Calculated properties

B2 MgY [Pm-3m], started as Pmma by PET-OMat-S (machine-learned potential) => VRH shear modulus G 21.94 GPa, aggregate Young's modulus Y (VRH) 55.60 GPa, energy per atom referenced to the CsCl-type structure 0.00 meV atom⁻¹, Poisson's ratio (Voigt–Reuss–Hill average) 0.267, longitudinal wave velocity of the polycrystalline aggregate 4.486 km s⁻¹, polycrystalline shear wave velocity 2.528 km s⁻¹ [measured: shear modulus = 26.8 GPa (Voigt average from measured stiffnesses)]
HfSiO4 [P2] by HSE06@PBE => calculated lowest direct band-gap energy E_dir 6.408 eV
CoPd3Cu2Sn6 [P-3m1], -1% uniaxial strain along [0001] by CHGNet 0.3.0 (machine-learned potential) => strain energy Es 0.308 meV atom⁻¹, σ (uniaxial, tension positive) -0.530 GPa
β-GaSe [P63/mmc] by DFT-LDA => VRH shear modulus G 22.44 GPa, aggregate Young's modulus Y (VRH) 56.59 GPa, single-crystal elastic constant C11 102.8 GPa, single-crystal elastic constant C12 28.64 GPa, single-crystal elastic constant C13 16.47 GPa